Computed values

* Mg3CdH6F2 (space group Amm2): HSE06@PBE calculated band gap 3.92 eV
* ZnSnSb2 (space group I-42d), (110) surface, 8.8 Å film: GGA-PBE (remark: doubtful: so small a gap may close between the k-points) calculated band gap 0.06 eV [lab value: bulk ZnSnSb2 (chalcopyrite, I-42d): band gap 0.4 eV]